First-principles data

crystal, symmetry, functional, result
LiZr3Ni2N, Fd-3m, GGA-PBEsol, calculated band gap 0.00 eV
PbZnO2, "P-3m1, #164", r²SCAN, volume 18.2 Å³ per atom
Mo6Cu3Zn2Al13, "Pmmm, #47", r²SCAN, density 5.99 g/cm³; energy above competing phases 80 meV/atom; cohesive energy 4.21 eV/atom; states at Fermi level 0.32 per eV per atom
Na4Pd3Ge4, P4/mnc, r2SCAN+rVV10, magnetic moment 0.00 μB per atom
MgZnGaSbN4, Pc, HSE, calculated band gap 2.23 eV
(102) Y3InS surface, "Pnma, #62", r2SCAN+rVV10, surface energy 1.28 J/m²
Tb2Sc2SnSiO, "C2/m, #12", r²SCAN, volume 20.9 Å³ per atom
Ge2MoN4, P21/m, HSE, calculated band gap 1.22 eV